DFT results

Formula & Symmetry & System & Theory & Remark & Result \\
\hline
Lu$_{2}$O(CO$_{3}$)$_{2}$ & P4$_{2}$/m, no. 84 & - & r2SCAN+rVV10 & - & volumetric mass density 5.12 g/cm³; cohesive energy E$_{c}$ 6.57 eV per atom \\
Bi$_{8}$In$_{3}$IrTa$_{3}$SbO$_{28}$ & P1, no. 1 & - & HSE06 & - & calculated energy band gap 2.47 eV \\
SrLa9Al2N8 & P4mm & - & r2SCAN & - & volumetric mass density 6.10 g/cm³; decomposition energy (negative if stable) 34 meV/atom; cohesive energy E$_{c}$ 5.41 eV per atom; electronic density of states at the Fermi level N(E$_{F}$) 0.22 per eV per atom \\
Cs4ZnSe3 & P21/m & - & r2SCAN+rVV10 & - & volumetric mass density 4.23 g/cm³; decomposition energy (negative if stable) 20 meV/atom; cohesive energy E$_{c}$ 2.87 eV per atom \\
Ba$_{4}$PdPt$_{3}$Si$_{4}$ & P$\bar{6}$m2, no. 187 & - & r2SCAN & - & volumetric mass density 7.30 g/cm³; decomposition energy (negative if stable) 185 meV/atom; cohesive energy E$_{c}$ 4.82 eV per atom; electronic density of states at the Fermi level N(E$_{F}$) 0.92 per eV per atom \\
GdRuO$_{4}$ & C2/c, no. 15 & - & HSE06 & - & calculated minimum vertical gap between the valence and conduction bands 2.27 eV \\
Rb2BeSiO4 & F-43m & - & r2SCAN & - & B$_{0}$ 109 GPa \\
LiCe$_{2}$Os$_{3}$ & C2/m, no. 12 & - & r2SCAN & - & mean atomic volume 18.1 Å³/atom \\
Mg$_{4}$SbTe$_{2}$Br & I$\bar{4}$2m, no. 121 & - & r2SCAN+rVV10 & - & rigidity modulus 10 GPa; elastic modulus 27 GPa \\
BaAl2As2 & P63/mmc & - & r2SCAN+rVV10 & - & net magnetization 0.00 μ_B/atom \\
Sr$_{7}$LaIr$_{4}$Ta$_{4}$O$_{24}$ & P1, no. 1 & - & r2SCAN & - & volumetric mass density 8.57 g/cm³; cohesive energy E$_{c}$ 6.30 eV per atom; electronic density of states at the Fermi level N(E$_{F}$) 0.166 per eV per atom \\
SrSi$_{6}$N$_{8}$ & Pmn2$_{1}$, no. 31 & - & r2SCAN & - & enthalpy of formation -1.18 eV per atom \\
Hf$_{4}$TiTa$_{2}$C$_{6}$O$_{2}$ & P$\bar{3}$m1, no. 164 & - & r2SCAN & - & mean atomic volume 12.2 Å³/atom \\
Sc$_{2}$SeS$_{2}$ & Immm, no. 71 & - & r2SCAN & - & volumetric mass density 3.39 g/cm³; decomposition energy (negative if stable) 13 meV/atom; cohesive energy E$_{c}$ 5.41 eV per atom \\
YHf$_{3}$TiRu$_{5}$ & R3m, no. 160 & - & r2SCAN & - & enthalpy of formation -0.71 eV per atom \\
Zr$_{15}$MoO$_{6}$N$_{18}$ & R3, no. 146 & - & r2SCAN & - & B$_{0}$ 201 GPa \\
KNaSr$_{2}$Ti$_{2}$Ta$_{2}$N$_{8}$ & P4mm, no. 99 & - & r2SCAN & - & enthalpy of formation -1.30 eV per atom \\
LaAg8Te6 & R-3 & - & r2SCAN+rVV10 & with most of the surface rearranged & elongation of the Wulff shape 1.15; Wulff shape flatness 1; relative area of the most exposed facet family in the Wulff construction 38 %; area-weighted mean surface energy from the Wulff construction 0.49 J/m2; E$_{f}$ of a 5 nm nanoparticle -0.247 eV per atom; ECS sphericity 0.95 \\
oxammite ((NH$_{4}$)$_{2}$C$_{2}$O$_{4}$·H$_{2}$O) & - & - & r2SCAN+rVV10 & - & rigidity modulus 13 GPa; elastic modulus 34 GPa \\
CaCN$_{2}$ & R$\bar{3}$m, no. 166 & - & HSE06 & - & calculated energy band gap 4.82 eV \\
K$_{7}$Nb$_{8}$O$_{24}$ & Pm$\bar{3}$m, no. 221 & - & r2SCAN & - & mean atomic volume 13.0 Å³/atom \\
V2Ru3Ir3 & P-6m2 & (0001) surface & r2SCAN & - & γ$_{surf}$ 2.55 J/m2 \\
Sr11Mg24Sb24 & R-3 & - & r2SCAN & - & volumetric mass density 4.08 g/cm³; decomposition energy (negative if stable) 31 meV/atom; cohesive energy E$_{c}$ 2.94 eV per atom; electronic density of states at the Fermi level N(E$_{F}$) 0.23 per eV per atom \\
Sr$_{3}$BSbN$_{2}$ & Pm$\bar{3}$m, no. 221 & - & r2SCAN+rVV10 & - & volumetric mass density 4.45 g/cm³; decomposition energy (negative if stable) -12 meV/atom; cohesive energy E$_{c}$ 4.81 eV per atom \\